Calculated properties

Sc2ZrAl5 (I4/mmm) by SevenNet-0 (machine-learned potential) => volume 18 Å³/atom